Ta6NbW2 (C2/m, monoclinic)
functional: r2SCAN
electrons per atom (filled shells, Ta 5d): 4.0
band centre from the Fermi level (filled shells, Ta 5d): -1.91 eV
electrons per atom (filled shells, Nb 4d): 4.3
band centre from the Fermi level (filled shells, Nb 4d): -1.93 eV
electrons per atom (filled shells, W 5d): 5.0
band centre from the Fermi level (filled shells, W 5d): -2.00 eV

LaMnCuGe2 (I-4m2, tetragonal)
functional: r2SCAN
shear modulus: 57.9 GPa
Young's modulus: 143 GPa
Poisson ratio: 0.24
density: 7.06 g/cm³
hydrostatic bulk modulus: 91.2 GPa
universal anisotropy index: 0.19

Pd5Pt4In4 (I4/m, tetragonal)
functional: r2SCAN
mean Bader charge (Pd): -0.31 e
mean Bader charge (Pt): -0.49 e
mean Bader charge (In): 0.88 e

Sr5Pd2Au2 (Cmce, orthorhombic)
functional: r2SCAN
states at Fermi level with spin-orbit coupling: 0.47 per eV per atom

Sr3Rh2Cu (R-3c)
functional: r2SCAN
volume: 26.8 Å³ per atom

RbNa2TaSe4 (I-42m, tetragonal)
functional: r2SCAN+rVV10
gap slope with pressure: -20.3 meV/GPa
calculated gap slope with log volume: 0.42 eV
calculated least direct gap slope with log volume: 0.42 eV
hydrostatic bulk modulus: 20.5 GPa

Ti6Ir5Pt (C2/m, monoclinic)
functional: r2SCAN
nearest neighbours (Ti–Ir): 2.63 Å
nearest neighbours (Ti–Pt): 2.71 Å

SnGe2F8 (C2/m)
functional: r2SCAN+rVV10
hole mass (along b): 1.4 m_e
hole mass (at 6° from c): 3.2 m_e
hole mass (at 6° from the normal to the bc plane): 9.4 m_e